At the hybrid DFT (HSE06) level, the La-Si pair (La_Zr–Si_Zr) in m-ZrO2 (most favourable atomic arrangement for each defect charge) (remark: not checked against measurements) shows a relaxation volume ΔV_rel of the -1 charge state, Fermi energy at the valence band edge of 11.6 Å3, a relaxation volume ΔV_rel of the -1 charge state, Fermi energy at the conduction band edge of 12.1 Å3, a sensitivity of the defect formation energy to biaxial tensile strain in the (001) plane, charge state -1, electron chemical potential at the VBM of -165 meV/% and a strain sensitivity of the charged-state formation energy at the VBM, q = -1, uniaxial tensile stress along [100], signed per unit tensile strain of -157 meV/%.

According to DFT (r2SCAN), an interstitial Ta atom in monoclinic HfO2 in P2_1/c (most favourable atomic arrangement for each defect charge) (remark: not checked against measurements) has a relaxation volume of the defect with charge 0 of 14.4 Å3.

According to hybrid DFT (HSE06), the Zr-Zr pair (Zr_Al–Zr_Al) in α-Al2O3 in R-3c (most favourable atomic arrangement for each defect charge) (remark: not checked against measurements) has a relaxation volume ΔV_rel of the +1 charge state, Fermi energy at the valence band edge of 22.0 Å3 and a relaxation volume ΔV_rel of the +1 charge state, Fermi energy at the conduction band edge of 30.2 Å3.

At the DD-r2SCAN level, the N-N pair (N_C–N_C) in 4H-SiC (most favourable atomic arrangement for each defect charge) (remark: the pair may not be bound; not checked against measurements) shows a relaxation volume ΔV_rel of the +2 charge state, Fermi energy at the valence band edge of -5.4 Å3, a relaxation volume ΔV_rel of the +2 charge state, Fermi energy at the conduction band edge of -4.4 Å3, a sensitivity of the defect formation energy to biaxial tensile strain in the (001) plane, charge state +2, electron chemical potential at the VBM of 64 meV/%, a lowest slope of formation energy vs. tensile strain among defect orientations, uniaxial stress along [100], charge +2, Fermi level at the valence band maximum of 22 meV/% and a strain coefficient of the formation energy (tension positive) for uniaxial loading along [100] with free lateral relaxation, most positive over orientations, charge +2, Fermi level at E_V of 28 meV/%.